bilayer of LiNH$_3$I / r2SCAN+rVV10 (remark: this method failed a lab check: normal stiffness) / interlayer normal stiffness 39.9 GPa/nm
Al(100) on NaI(100) / r2SCAN+rVV10 (remark: this method failed a lab check: work of separation) / work per unit area to separate the interface into two free surfaces 0.256 J m-2
AlP(110)/SrIn$_2$O$_4$(001) / r2SCAN+rVV10 with HSE06 band edges / VBM of AlP relative to SrIn$_2$O$_4$ 1.79 eV / CBM of AlP relative to SrIn$_2$O$_4$ 0.569 eV
interface of β-Ga$_2$O$_3$ with β-AlGaO$_3$ grown on β-AlGaO$_3$(010) / a dielectric-dependent hybrid + SOC / CBM of β-AlGaO$_3$ relative to β-Ga$_2$O$_3$ 1.15 eV / computed bandgap of β-Ga$_2$O$_3$ 5.23 eV / computed bandgap of β-AlGaO$_3$ 6.41 eV
LuN(100) on tetragonal ZrO$_2$(001) / r2SCAN+rVV10 / work per unit area to separate the interface into two free surfaces 1.77 J m-2 / shortest film–substrate distance 2.14 Å / interface dipole (ID) -1.76 eV
CoSi$_2$(111) on hexagonal BN(0001) / r2SCAN+rVV10 / shortest film–substrate distance 3.46 Å / interface dipole (ID) 0.487 eV
K$_3$Sb(0001) on cubic CdS(110) / r2SCAN+rVV10 / work per unit area to separate the interface into two free surfaces 0.598 J m-2 / shortest film–substrate distance 2.76 Å / interface dipole (ID) -2.08 eV
MoSe$_2$(0001) on Cu$_2$CdGeTe$_4$(110) / r2SCAN+rVV10 / work per unit area to separate the interface into two free surfaces 0.238 J m-2 / shortest film–substrate distance 2.44 Å / interface dipole (ID) -0.431 eV
Ag(100) on ThOSe(001) / r2SCAN+rVV10 (remark: this method failed a lab check: work of separation) / work per unit area to separate the interface into two free surfaces 0.781 J m-2
CuAu$_3$(111) on Cu$_3$Al(001) / r2SCAN+rVV10 / work per unit area to separate the interface into two free surfaces 2.82 J m-2 / shortest film–substrate distance 2.46 Å / work function of CuAu$_3$ minus that of Cu$_3$Al 0.633 eV
GaCoMn in P-3m1 / r²SCAN / modulus of rigidity (G) 65 GPa / modulus of elasticity in tension 168 GPa
F-43m GaP(110) on Pm-3m KMgH3(110) / r2SCAN+rVV10 / work per unit area to separate the interface into two free surfaces 1.18 J m-2 / shortest film–substrate distance 1.68 Å / interface dipole (ID) 1.56 eV
TiRu(100) on CaGa$_2$As$_2$(11-20) / r2SCAN+rVV10 (remark: this method failed a lab check: work of separation) / work per unit area to separate the interface into two free surfaces 3.17 J m-2
Rh(100) on AgGaS$_2$(101) / r2SCAN+rVV10 / shortest film–substrate distance 2.24 Å / interface dipole (ID) -0.0620 eV
Cu(110)/BaZnF$_4$(010) stack / r2SCAN+rVV10 with HSE06 band edges (remark: this method failed a lab check: a barrier's change between two metals on one substrate) / n-SBH 1.61 eV / p-SBH 5.56 eV
LaCd(110) on InSe(0001) [P6$_3$/mmc], coincidence cell 2 / r2SCAN+rVV10 / shortest film–substrate distance 2.67 Å / interface dipole (ID) -1.72 eV
F-43m HfPdSn(110) on F-43m ZnTe(110) / r2SCAN+rVV10 with HSE06 band edges / VBM of HfPdSn relative to ZnTe 1.19 eV / CBM of HfPdSn relative to ZnTe -0.266 eV
interface of Al$_{0.5}$In$_{0.5}$As with AlAs grown on AlAs(110) / HSE06 + SOC / VBM of Al0.5In0.5As relative to AlAs 0.523 eV / computed bandgap of AlAs 1.99 eV
Lu$_5$Si$_3$/Si(001) contact / r²SCAN / interface energy per unit area 0.909 J m-2
eulytine-type bismuth germanate / r²SCAN / ρ$_{calc}$ 7.06 g/cm^3 / energy relative to the most stable decomposition products -25 meV atom⁻¹ / cohesion energy 4.49 eV per atom; vs expt.: density 7.1 g/cm³ (single crystal)
Fe$_4$N(100) on HoS(100) / r2SCAN+rVV10 / work per unit area to separate the interface into two free surfaces 2.07 J m-2 / shortest film–substrate distance 2.24 Å / work function of Fe$_4$N minus that of HoS 1.89 eV
NaCl(100) on Nd$_2$O$_2$Te(101), coincidence cell 2 / r2SCAN+rVV10 / work per unit area to separate the interface into two free surfaces 0.604 J m-2 / shortest film–substrate distance 2.29 Å / interface dipole (ID) 1.12 eV
Hg$_3$S$_2$Cl$_2$(100)/cubic CdSe(100) / r2SCAN+rVV10 with HSE06 band edges / VBM of Hg$_3$S$_2$Cl$_2$ relative to CdSe -1.34 eV / CBM of Hg$_3$S$_2$Cl$_2$ relative to CdSe 0.344 eV
Mo/CdS(10-10) contact / r²SCAN / interface energy per unit area 0.858 J m-2